At the r2SCAN level, F at the Σ9 (221)[1-10] symmetric tilt grain boundary in fcc Ir (substituting for Ir, 4.51 solute atoms per nm²) (remark: the solute changed the boundary's structure) shows a shortest F–Ir interatomic distance of 2.06 Å, a QTAIM (Bader) atomic charge of the F solute of -0.66 e and an expansion normal to the boundary relative to the clean boundary of -0.19 Å.